Calculated properties

Crystal  System  Functional  Remark  Result
the reaction Ir(cod)(Cp)* → Ir(cyclo[CCH2CH2CHCHCH2CH2CH])(Cp)* + H* on Ir(211) precovered with 5.5 H per nm²  1.82 nm² cell, cod: 1,5-cyclooctadiene  harmonic transition-state theory on rev-vdW-DF2  this method missed its lab check on clean surfaces' barriers; the barrier may be far too high, as the path may not begin at the reactant's lowest pose; may be too fast, as any rise to the separated fragments isn't counted  base-10 logarithm of the reaction probability per incident gas molecule at 300 °C, if not blocked by the layer 0.0
reaction Rh(cod)(Cp)* → Rh(cyclo[CH2CH2CHCHCH2CHCHCH])(Cp)* + H* on Rh(111) precovered with 7.6 CO per nm²  1.57 nm² cell, cod: 1,5-cyclooctadiene  harmonic transition-state theory on optB88-vdW//rev-vdW-DF2  the same calculation in rev-vdW-DF2 missed its lab check on clean surfaces' barriers; the barrier may be too high, as the path starts above the reactants' lowest state; any barrier to entering the layer is left out; may be too fast, as any rise to the separated fragments isn't counted  base-10 logarithm of the reaction probability per incident gas molecule at 300 °C, if not blocked by the layer 0.0
Mo((CH₃)₃CN)2(N(CH₃)₂)2* → Mo((CH₃)₃CN)(N(CH₃)₂)2* + (CH₃)₃CN* step on Mo(321) with a preadsorbed NH layer of 9.0 nm⁻²  in-plane cell area 1.67 nm²  harmonic transition-state theory on optB88-vdW//rev-vdW-DF2  the same calculation in rev-vdW-DF2 missed its lab check on clean surfaces' barriers; the barrier may be far too high, as the path may not begin at the reactant's lowest pose; the layer rearranges into a higher form than its reference, and a lower one may exist; the search may have missed a lower arrangement of the layer; DFT didn't follow the whole path; may be too fast, as any rise to the separated fragments isn't counted  base-10 logarithm of the reaction probability per incident gas molecule at 300 °C, if not blocked by the layer -12.4
the reaction AlH(CH3)2* → Al(CH3)2* + H* on Al-terminated γ-TiAl(110) precovered with 17.5 Al per nm²  1.37 nm² cell  harmonic transition-state theory on r2SCAN+rVV10//rev-vdW-DF2  the same calculation in rev-vdW-DF2 missed its lab check on clean surfaces' barriers; the slab's lower magnetic state isn't used  log₁₀ of the surface reaction probability per collision from the gas phase at 300 °C 0.0
(CH₃)₂NNH₂(a) → CH₃N(CH₂)NH₂(a) + H(a) on Ru(0001) precovered with 1.3 1,5-COD/nm²  1.59 nm² cell, cod: 1,5-cyclooctadiene  harmonic transition-state theory on rev-vdW-DF2  this method missed its lab check on clean surfaces' barriers; any barrier to entering the layer is left out; may be too fast, as any rise to the separated fragments isn't counted  base-10 logarithm of the reaction probability per incident gas molecule at 300 °C, if not blocked by the layer 0.0
SiH₂Cl₂* → SiHCl₂* + H* on F-precovered, Si-terminated NbSi₂(10-12) (16.3 F/nm²)  in-plane cell area 1.53 nm²  harmonic transition-state theory on r2SCAN+rVV10//rev-vdW-DF2  the same calculation in rev-vdW-DF2 missed its lab check on clean surfaces' barriers; the layer has a lower arrangement that the search missed; the surface itself rearranges; counts from the reactant's rearranged layer; may include a further rebuilding of the surface; no saddle, and the path may rise further  base-10 logarithm of the reaction probability per incident gas molecule at 300 °C, if not blocked by the layer -12.8
reaction Si3H8* → SiH3SiH2SiH2* + H* on Si-terminated PtSi(011) (axes b < a < c) precovered with 3.8 CH3 per nm²  in-plane cell area 1.58 nm²  harmonic transition-state theory on rev-vdW-DF2  this method missed its lab check on clean surfaces' barriers; any barrier to entering the layer is left out  base-10 logarithm of the reaction probability per incident gas molecule at 300 °C, if not blocked by the layer -3.7
reaction Ni(EtCp)2* → Ni(cyclo[C(CHCH3)CHCHCHCH])(EtCp)* + H* on Al/Ni-terminated NiAl(110) precovered with 1.8 CH3CH(CH2)CH3 per nm²  in-plane cell area 1.64 nm²  harmonic transition-state theory on optB88-vdW//rev-vdW-DF2  the same calculation in rev-vdW-DF2 missed its lab check on clean surfaces' barriers; any barrier to entering the layer is left out; may be too fast, as any rise to the separated fragments isn't counted  base-10 logarithm of the reaction probability per incident gas molecule at 300 °C, if not blocked by the layer -0.2
surface reaction SiH₂Cl₂* → SiHCl₂* + H* on silicon-terminated TaSi₂(10-12) precovered with 3.9 N(CH₃)₂/nm²  in-plane cell area 1.53 nm²  harmonic transition-state theory on optB88-vdW//rev-vdW-DF2  the same calculation in rev-vdW-DF2 missed its lab check on clean surfaces' barriers; the layer rearranges into a higher form than its reference, and a lower one may exist; getting through the layer probably has a higher barrier  base-10 logarithm of the reaction probability per incident gas molecule at 300 °C, if not blocked by the layer -3.7
formation of SiHI₂* and H* from SiH₂I₂* on the Co/Si-terminated CoSi(100) slab with I preadsorbed at an areal density of 5.1 nm⁻²  in-plane cell area 1.17 nm²  harmonic transition-state theory on optB88-vdW//rev-vdW-DF2  the same calculation in rev-vdW-DF2 missed its lab check on clean surfaces' barriers; the layer rearranges into a higher form than its reference, and a lower one may exist; the search may have missed a lower arrangement of the layer; any barrier to entering the layer is left out  base-10 logarithm of the reaction probability per incident gas molecule at 300 °C, if not blocked by the layer -4.8
splitting of surface-bound SiH₃N(CH₃)₂ into surface-bound SiH₂N(CH₃)₂ and H on the Ni/Si-terminated (111) face of NiSi already carrying 3.5 N(CH₃)₂ adsorbates per square nanometer  in-plane cell area 1.16 nm²  harmonic transition-state theory on rev-vdW-DF2  this method missed its lab check on clean surfaces' barriers; the barrier may be far too high, as the path may not begin at the reactant's lowest pose; getting through the layer probably has a higher barrier; may be too fast, as any rise to the separated fragments isn't counted  base-10 logarithm of the reaction probability per incident gas molecule at 300 °C, if not blocked by the layer -6.6
reaction Ru(chd)(CO)3* → Ru(cyclo[CH2CHCHCHCHCH])(CO)3* + H* on Al-terminated RuAl(100) precovered with 14.9 Al per nm²  1.61 nm² cell, chd: 1,3-cyclohexadiene  harmonic transition-state theory on RPBE//rev-vdW-DF2  the layer is metastable; may be too fast, as any rise to the separated fragments isn't counted  log₁₀ of the surface reaction probability per collision from the gas phase at 300 °C -24.8
Si₂H₆* → SiH₃SiH₂* + H* on O-precovered, Si-terminated Mo₃Si(110) (17.0 O/nm²)  in-plane cell area 1.35 nm²  harmonic transition-state theory on rev-vdW-DF2  this method missed its lab check on clean surfaces' barriers; the layer has a lower arrangement that the search missed; the barrier may be too high, as the path starts above the reactants' lowest state; the surface itself rearranges; counts from the reactant's rearranged layer; the top may be too high, as its layer is in a higher form than the reactant's; the search may have missed a lower arrangement of the layer; may include a further rebuilding of the surface  base-10 logarithm of the reaction probability per incident gas molecule at 300 °C, if not blocked by the layer -36.4
AlCl₃* → AlCl₂* + Cl*, Al/Sc-terminated Al₃Sc(111), 2.5 acac nm⁻² precoverage  2.03 nm² cell, acac: acetylacetonate  harmonic transition-state theory on RPBE//rev-vdW-DF2  the barrier may be too high, as the path starts above the reactants' lowest state; may be too fast, as any rise to the separated fragments isn't counted  base-10 logarithm of the reaction probability per incident gas molecule at 300 °C, if not blocked by the layer -0.4
SiF₃N(CH₃)₂* → N(CH₃)₂* + SiF₃* over the Si-terminated (011) facet of IrSi (b < a < c)  -  harmonic transition-state theory on rev-vdW-DF2  this method missed its lab check on barriers  log₁₀ of the surface reaction probability per collision from the gas phase at 300 °C -0.2
the reaction SiH2Cl2* → SiHCl2* + H* on Si-terminated NiSi2(111) precovered with 5.2 CH2CHCH2 per nm²  1.15 nm² cell  harmonic transition-state theory on optB88-vdW//rev-vdW-DF2  the same calculation in rev-vdW-DF2 missed its lab check on clean surfaces' barriers; the layer has a lower arrangement that the search missed; the barrier may be too high, as the path starts above the reactants' lowest state; the surface itself rearranges; the layer rearranges into a higher form than its reference, and a lower one may exist; the search may have missed a lower arrangement of the layer  base-10 logarithm of the reaction probability per incident gas molecule at 300 °C, if not blocked by the layer -16.7
Al(C₂H₅)₃* → Al(C₂H₅)₂* + C₂H₅* on the (001) face of θ-CuAl₂, Al-terminated, with 2.2 hfac nm⁻² preadsorbed  1.83 nm² cell, hfac: hexafluoroacetylacetonate  harmonic transition-state theory on RPBE//rev-vdW-DF2  the barrier may be too high, as the path starts above the reactants' lowest state; the surface itself rearranges; counts from the reactant's rearranged layer; the top may be too high, as its layer is in a higher form than the reactant's; the search may have missed a lower arrangement of the layer; any barrier to entering the layer is left out; only an estimate, as no saddle converged; may be too fast, as any rise to the separated fragments isn't counted  base-10 logarithm of the reaction probability per incident gas molecule at 300 °C, if not blocked by the layer -15.5
AlCl₃* → AlCl₂* + Cl* on Ti-precovered, Al-terminated Al₃Ti(110) (17.9 Ti/nm²)  in-plane cell area 1.4 nm²  harmonic transition-state theory on optB88-vdW//rev-vdW-DF2  the same calculation in rev-vdW-DF2 missed its lab check on clean surfaces' barriers; the surface itself rearranges; the program warned about an electronic state; may be too fast, as any rise to the separated fragments isn't counted  log₁₀ of the surface reaction probability per collision from the gas phase at 300 °C 0.0
reaction Ti(CH3)2Cp2* → Ti(CH2)(CH3)Cp2* + H* on Si-terminated C54-TiSi2(111) precovered with 5.5 I per nm²  in-plane cell area 1.82 nm²  harmonic transition-state theory on rev-vdW-DF2  this method missed its lab check on clean surfaces' barriers; the layer rearranges into a higher form than its reference, and a lower one may exist; may be too fast, as any rise to the separated fragments isn't counted  base-10 logarithm of the reaction probability per incident gas molecule at 300 °C, if not blocked by the layer -12.4